| compound | space group | system | method | remark | result |
|---|---|---|---|---|---|
| CoNi3Pt2 intermetallic | P3m1, trigonal | - | HSE06 hybrid DFT | - | net spin moment 0.87 μB per atom |
| YTi2N3 (yttrium titanium nitride) | I4/mmm, tetragonal | - | SevenNet-0 (machine-learned potential) | - | average volume per atom 11.4 Å³/atom |
| BaPbSO6 | P312, trigonal | - | HISS+SOC | - | computed minimum vertical band gap 4.250 eV |
| TaRu3 intermetallic | P63/mmc, hexagonal | - | SevenNet-l3i5 (machine-learned potential) | - | lowest zone-center optical phonon frequency (negative if imaginary) 34.19 cm^-1 |
| Mg3CdS4 (magnesium cadmium sulfide) | R-3m, rhombohedral | - | r2SCAN meta-GGA | without LO-TO splitting | ω_max(Γ) 383 cm^-1 |
| VCu3 intermetallic | Pm-3m, cubic | - | MACE-MPA-0 (machine-learned potential) | - | ΔE_f 0.23 eV/atom |
| Al4GaN5 (aluminum gallium nitride) | Immm, orthorhombic | (001) in-plane biaxial strain of -3.6% | HSE06 hybrid DFT | - | computed band-gap energy 4.45 eV |
| Bi3AlS6 (bismuth aluminum sulfide) | R3m, rhombohedral | - | HSE06+D3(BJ) | - | computed minimum vertical band gap 1.577 eV |
| InGa2PAs2 | Cm, monoclinic | - | LMBJ | - | directional harmonic mean hole mass ⟨1/m_h*⟩⁻¹ 0.210 m₀ |
| CdIn2SnO6 | R3 | +3% uniaxial strain along [1-100] | HSE06 hybrid DFT | - | computed band-gap energy 2.47 eV |
| BaSrIn2N2 (barium strontium indium nitride) | Imma, orthorhombic | - | PET-OMAD-S (machine-learned potential) | - | VRH shear modulus G 30.92 GPa; E_VRH 78.11 GPa; maximum phonon frequency at Γ (simulation cell) 574.7 cm^-1; energy relative to the composition-weighted average of SrInN and BaInN in their P4/nmm forms 18.56 meV atom⁻¹; Poisson's ratio (Hill) 0.263; speed of sound (longitudinal, polycrystalline) 3.968 km/s |
| LaLuSe3 (lanthanum lutetium selenide) | Pnma, orthorhombic | - | HSE06 hybrid DFT | - | computed band-gap energy 2.75 eV |